{"compound": "two-dimensional MoS2 monolayer", "system": "one impact of a neutral 25 eV F atom, at normal incidence, lateral offsets 1.44 Å and 1.89 Å from two S atoms at the top, surface at 0 K", "method": "r2SCAN molecular dynamics", "remark": "not checked against measurements; one trajectory, not a mean", "kinetic energy of the transmitted F [eV]": 14.40, "share of its energy that the transmitted F keeps [%]": 57.6, "exit angle of the transmitted F (from the normal) [degrees]": 9, "scattering angle of the transmitted F (from its incident direction) [degrees]": 9}